Calculated properties

At the the study of doping limits (r2SCAN+rVV10, against HSE06's band edges) level, Ga₄AlN₅ (P-4m2) shows an n-type doping limit below the conduction band minimum of -1.22 eV.
According to r2SCANh, HgCd₁₅Ge₁₆N₃₂ (P1) has a V/N of 13 Å³/atom.